{"formula": "Sr2CuO2Cl2", "sg": "I4/mmm", "case": "S substituting for Cl, 1 in 10", "xc": "HSE06", "DOS near E_F (about ±0.4 eV) [states/eV per atom]": 0.106}
{"formula": "CdSnO2", "sg": "#11", "xc": "r²SCAN+D3(BJ)-ATM", "calculated band gap E_g [eV]": 1.1}
{"formula": "LaCu5", "sg": "#216", "case": "neutral V(Cu) (6-fold site), 24-atom cell, La-rich growth conditions", "xc": "PBEsol", "E_f [eV]": 0.6}
{"formula": "Y3Fe2Ge7", "sg": "#10", "case": "Si(Ge) (site 4 of 4), 1 out of 14", "xc": "PET-OMAD-S (machine-learned potential)", "substitutional energy [eV]": -0.2}
{"formula": "Sc5Co4Cu", "sg": "P4/mmm", "xc": "r²SCAN+rVV10", "atomic volume [A^3/atom]": 15}
{"formula": "MgZn2N2", "sg": "#164", "case": "(10-11) surface, 12.8 Å slab", "xc": "PBEsol+D3", "calculated band gap E_g [eV]": 0.4}
{"formula": "Ti8CuNi2Pt", "sg": "#139", "xc": "r²SCAN", "bulk modulus K [GPa]": 152}
{"formula": "Ba2CaPd3O6", "sg": "#69", "case": "Ga(Pd) (site 2 of 2), 1 out of 6", "xc": "WC", "total spin moment per cell [Bohr magnetons]": 1, "maximum spin magnetic moment on a single atom [Bohr magnetons]": 0.566}
{"formula": "Ti3GaN", "sg": "#127", "case": "(100) surface, 5.7 Å slab", "xc": "PBEsol", "DOS near E_F (about ±0.2 eV) [states/eV per atom]": 1.244}
{"formula": "KCdFCl2", "sg": "#11", "case": "neutral H(i), simulation box of 30 atoms", "xc": "HSE06", "remark": "doubtful: a hybrid seldom loses a moment, so this one has probably kept a false state from its start", "calculated widest DOS gap near the Fermi level E_F [eV]": 3.812, "calculated E_LUMO − E_HOMO [eV]": 0.000, "total spin moment per cell [Bohr magnetons]": 0.000, "maximum spin magnetic moment on a single atom [Bohr magnetons]": 0.000}
{"formula": "CsNdHgSe3", "sg": "#63", "xc": "PBEsol", "maximum spin magnetic moment on a single atom [Bohr magnetons]": 2.955}
{"formula": "La2PtAl3", "sg": "#166", "case": "In(Al), 1 out of 12", "xc": "r²SCAN", "DOS near E_F (about ±0.4 eV) [states/eV per atom]": 0.543}
{"formula": "Cs3YF6", "sg": "P-1", "case": "Se substituting for F (site 1 of 3), 1 in 18", "xc": "r²SCAN", "remark": "doubtful: it includes the strain energy of another functional's geometry", "substitutional energy [eV]": 5.2}
{"formula": "La4AuAg2Ga", "sg": "#166", "case": "(11-20) surface, 7.9 Å slab", "xc": "PBEsol", "E_vac − E_F [eV]": 3.2}
{"formula": "ScWN3", "sg": "#11", "case": "(001) surface, 7.5 Å slab", "xc": "MS2", "E_vac − E_CBM [eV]": 3.2}
{"formula": "Ge3Si4", "sg": "I-4m2", "case": "neutral Si vacancy (site 2 of 4), 28-atom cell", "xc": "PBEsol", "calculated E_LUMO − E_HOMO [eV]": 0.000}
{"formula": "HfNi3Zn2", "sg": "#164", "case": "In(Zn) (next to 3 Hf, 8 Ni and 3 Zn), 1 out of 12", "xc": "r²SCAN", "lattice constant a [Å]": 4.195, "unit-cell parameter c [Å]": 10.35, "average distance from the impurity site to the 14 nearest atoms [Å]": 2.776, "ΔV/V (per-atom volumes) [%]": 1.506}
{"formula": "Hf5Zn", "sg": "#123", "case": "(110) surface, 4.4 Å slab", "xc": "r²SCAN+D3(BJ)", "surface energy γ [J/m2]": 1.9}
{"formula": "delafossite PdCoO2", "sg": "R-3m", "case": "C substituting for O, 1 in 14", "xc": "HSE06", "DOS near E_F (about ±0.4 eV) [states/eV per atom]": 0.102, "spin polarisation near the Fermi level [%]": -15.62, "total spin moment per cell [Bohr magnetons]": 1.865, "maximum spin magnetic moment on a single atom [Bohr magnetons]": 0.369}
{"formula": "Sc4Sb3Se", "sg": "#65", "case": "neutral H(i), simulation box of 32 atoms", "xc": "LDA", "DOS near E_F (about ±0.4 eV) [states/eV per atom]": 0.323}
{"formula": "Pd2Ni3", "sg": "#166", "xc": "vdW-DF2", "calculated band gap E_g [eV]": 0.0}
{"formula": "Mg3LaRh8", "sg": "Cm", "case": "neutral Mg-on-Rh antisite (site 4 of 4), 36-atom cell, from the pure elements", "xc": "r²SCAN+SOC", "remark": "doubtful: it includes the strain energy of another functional's geometry", "E_f [eV]": -0.2}
{"formula": "MgGeP2", "sg": "I-42d", "xc": "r²SCAN", "calculated widest DOS gap near the Fermi level E_F [eV]": 1.729, "calculated E_LUMO − E_HOMO [eV]": 1.729, "experimental value": "MgGeP2 (sphalerite, F-43m): band gap 2.0 eV"}
{"formula": "high-pressure hexagonal Li2CO3", "case": "neutral O(i), 36-atom simulation cell, with respect to the elemental phases", "xc": "r²SCAN", "E_f [eV]": 3.0}